Sn4Se3Te, sheet, +0.75% biaxial strain in its plane / r2SCAN meta-GGA / electron affinity χ: 3.24 eV
HfSSe, sheet / HSE06@PBE / electron affinity χ: 4.56 eV